r2SCAN+rVV10 predicts that Mn substituting for Si in CdI2-type SiS2 (P-3m1) (1 in 9) has a substitutional energy of -0.58 eV.
optB88-vdW predicts that a neutral Cu vacancy (next to 8 Pt and 4 Ru) in RuPt4Cu2Al (P4/mmm) (32-atom cell) has an average DOS within approximately ±0.4 eV of the Fermi level of 0.942 states/eV per atom.
HSE06 predicts that Au4BiK8P2Sb (Imm2) has a mean atomic volume of 32.3 Å3/atom.
r²SCAN gives the (11-20) surface of Mo2V3 (R-3m) (6.3 Å thick layer) an E_vac − EF of 4.76 eV.
r²SCAN gives the P(As) defect (site 4 of 4) in Al2As4In5N3 (R3m) (doped with 8.33% phosphorus) an average DOS within approximately ±0.4 eV of the Fermi level of 0.070 states/eV per atom.
PET-OMAD-S (machine-learned potential) gives Ba5GaMg4 (P4/mmm) (remark: without LO-TO splitting) a top zone-centre optical mode of 154 cm⁻¹.
optB88-vdW predicts that CdMgPt3Si (R3m) (remark: doubtful: the average over energy may be far from the value at the Fermi level itself, and can even change the other way) has an average DOS within approximately ±0.4 eV of the Fermi level of 0.260 states/eV per atom.
r²SCAN predicts that the (10-11) surface of 2H-silver (8.8 Å thick layer) has an avg. NN distance rNN of 2.864 Å, a separation of the film's two opposite outermost atomic planes of 6.893 Å and a closest atom–atom distance of 2.851 Å.
r²SCAN gives the Ir(Co) defect in CoF6Tl (R-3) (1 of 4 replaced) (remark: doubtful: the cell's symmetry or starting geometry may have kept it from a lower structure) a substitutional energy of 1.13 eV.
PET-OMAD-S+D3(BJ) (machine-learned potential) gives the Te(Se) defect (site 5 of 5) in Pt3S3Se5Ti (Cm) (1 of 10 replaced) (remark: doubtful: it relaxed to a cell whose proportions differ from the given one's by over 8%) a substitutional energy of 0.31 eV.
HSE06 predicts that SrY3Zn4 (P4/mmm) has an average DOS within approximately ±0.4 eV of the Fermi level of 0.597 states/eV per atom.
MACE-MPA-0 (machine-learned potential) gives Y2O3 (R-3c) a bulk modulus B of 134 GPa. In the lab, Y2O3 (Ia-3) shows a bulk modulus of 143 GPa.